| Formula | Symmetry | System | Functional | Remark | Electronic DOS in a window of about ±0.2 eV centered on the Fermi energy [states/eV per atom] |
|---|---|---|---|---|---|
| Pd6AuIn5 | Immm | (001) surface, 6.8 Å film | r2SCAN meta-GGA | - | 0.325 |
| (11-20) AlB2-type BaGa2 surface | - | film thickness 8.7 Å | GGA-PBEsol | doubtful | 0.717 |
| (11-20) Sc2AsSe surface | R-3m, rhombohedral | film thickness 9.5 Å | HISS | - | 0.365 |
| Pd-Ag compound Pd2Ag5 | C2/c, monoclinic | (001) face, film thickness 11.0 Å | GGA-PBEsol | doubtful | 0.319 |
| Mg-La-Pd compound Mg2LaPd | Cmcm, orthorhombic | - | MVS | - | 0.481 |
| Hf2NbAl | Cmcm | (010) surface, 14.8 Å film | r2SCAN+SOC | - | 1.049 |
| Pt-Au compound PtAu3 | I4/mmm, tetragonal | (100) face, film thickness 6.2 Å | r2SCAN meta-GGA | - | 0.418 |
| calcium nickel silver germanide CaNiAgGe | P4/nmm, tetragonal | - | r2SCAN meta-GGA | - | 0.616 |